Q: What does PBE+D3 give for K2PbZnAs2 (P-6m2, No. 187) (remark: doubtful)?
A: The density of states within about 0.2 eV of the Fermi energy is 0.385 states/eV per atom.